Q: What does HSE06+D3 give for Hf4ZrS6Se4 (space group P3m1, trigonal) (remark: doubtful: the result may have an error that comes from the set-up or the analysis)?
A: The effective mass of electrons is 0.62 m0.

Q: What does mBEEF give for Ti5Ga2N3 (space group R-3m, rhombohedral) (P = 2 GPa)?
A: The density of states N(E) averaged over approximately EF ± 0.2 eV is 0.498 states/eV per atom.

Q: What does HSE06+D3 give for CCl3F3Ge (space group C2/m, monoclinic) (in the unit cell of CCl3F3Si)?
A: The computed minimum vertical band gap is 6.428 eV.

Q: What does PET-MAD-S 1.6 (machine-learned potential) give for ordered Hg0.75Zn0.25Se (space group Amm2, orthorhombic) (+1% equibiaxial strain in (100))?
A: The volume per atom is 28.1 A^3/atom.